DFT (LDA) predicts that Ga1 N3 Sc2 [No. 164] has a volume of 10.3 A^3/atom.
DFT-PBEsol predicts that L21 ScCu₂Al has a DOS near EF (about ±0.2 eV) of 0.395 states/eV per atom, a mean Fermi velocity ⟨vF⟩ of 5.635 10⁵ m/s, a polycrystalline shear modulus in the Voigt-Reuss-Hill approximation of 53.17 GPa, a Young's modulus E in the Hill approximation of 138.7 GPa, a C11 of 162.7 GPa and a C12 of 95.52 GPa.